DFT results

Formula	Symmetry	Method	Remark	Formation energy per atom [eV/atom]	lab value
monoclinic AlCuSeTe	Cc, No. 9	BLYP	doubtful: it includes the strain energy of another functional's geometry	-0.58	-
tetragonal intermetallic V₃Rh₂Pt	P4/mmm, No. 123	optB88-vdW	doubtful: it includes the strain energy of another functional's geometry	-0.43	-
tetragonal intermetallic LaY₄Al₅	P4/mmm, No. 123	r²SCAN	-	-0.45	-
rhombohedral magnesium tungsten oxide (Mg₃WO₆)	R3̄, No. 148	optPBE-vdW	doubtful: it includes the strain energy of another functional's geometry	-2.77	-
orthorhombic sodium indium oxide (Na₅InO₄)	Pmmn, No. 59	r2SCAN+rVV10	doubtful: it includes the strain energy of another functional's geometry	-1.58	-
orthorhombic potassium iodate (KIO₃)	Pmn2₁, No. 31	GGA-PBEsol	doubtful: two programs disagree under PBEsol	-1.10	KIO3 (P1): formation enthalpy -501.4 kJ/mol (298 K)
orthorhombic ordered CdS₀.₆Se₀.₄	Immm, No. 71	MACE-MPA-0 (machine-learned potential)	-	-0.50	-
rhombohedral magnesium gold arsenide (Mg₄Au₃As)	R3̄m, No. 166	r²SCAN	doubtful: it includes the strain energy of another functional's geometry	-0.54	-
cubic intermetallic Ti₆Rh₇Al₁₆	Fm3̄m, No. 225	LDA	-	-0.76	-
ZrTi5Pt4Ni2	Pm	HSE06	doubtful: it includes the strain energy of another functional's geometry	-0.84	-
orthorhombic strontium palladium oxide (Sr₂PdO₄)	Pbam, No. 55	MACE-MPA-0+D3(BJ) (machine-learned potential)	-	-2.02	-
cubic intermetallic Y₂ZnIn	Fm3̄m, No. 225	TM	doubtful: it includes the strain energy of another functional's geometry	-0.45	-
cubic cesium potassium molybdenum bromide (Cs₂KMoBr₆)	Fm3̄m, No. 225	MACE-MPA-0+D3(BJ) (machine-learned potential)	-	-1.57	-
InGaAl8N4P6	Cm	MACE-MPA-0 (machine-learned potential)	-	-0.56	-
HfScGe2Sb2	Imma	r²SCAN	-	-0.53	-
TaIr5	Cmmm	MS0	doubtful: it includes the strain energy of another functional's geometry	-0.41	-
WMo2ReS8	Cm	MACE-MPA-0 (machine-learned potential)	doubtful: it includes the strain energy of another functional's geometry	-0.74	-
monoclinic yttrium ruthenium oxide (YRuO₄)	P2₁/c, No. 14	optB88-vdW	doubtful: it includes the strain energy of another functional's geometry	-2.40	-
tetragonal intermetallic La₃Zn₂Al	P4/mmm, No. 123	r2SCAN+SOC	-	-0.35	-
tetragonal zirconium selenide (Zr₅Se₄)	I4/m, No. 87	BEEF-vdW	doubtful: it includes the strain energy of another functional's geometry	-1.10	-
RbZnP	P63/mmc	HSE06	-	-0.48	-
tetragonal intermetallic MgMo₄Ir₅	P4/mmm, No. 123	SevenNet-l3i5 (machine-learned potential)	-	-0.31	-
tetragonal intermetallic BaMg₂AgIn	I4mm, No. 107	r2SCAN+D3(BJ)	-	-0.27	-
hexagonal lanthanum iron gallium germanide (La₃FeGa₃Ge₂)	P6̄2m, No. 189	PET-OMat-S (machine-learned potential)	-	-0.59	-
Cd2SnPbAs2Sb2	C2	GGA-PBEsol	-	0.04	-
InGa3N2As2	Cm	GGA-PBEsol	-	0.06	-
Mg2Cd2Zn2Se5S	C2	r²SCAN	doubtful: it includes the strain energy of another functional's geometry	-1.03	-
BeMg2Te2Se	Cm	r²SCAN	-	-0.88	-
tetragonal Al₄As₂PSb	I4̄, No. 82	GGA-PBEsol	-	-0.36	-
monoclinic Cl₂Ni₃O₁₀Se₄	C2/m, No. 12	GGA-PBEsol	not the ground state	-0.75	-
trigonal intermetallic NiCu₂	P3̄m1, No. 164	HSE06	doubtful: it includes the strain energy of another functional's geometry	0.10	-
monoclinic beryllium zinc mercury telluride (Be₂Zn₅Hg₃Te₁₀)	Pm, No. 6	PET-OMAD-S (machine-learned potential)	-	-0.28	-